At the PBEsol level, Cd3Zn5S6Se2 (space group P3m1) shows an E_form of -0.69 eV per atom.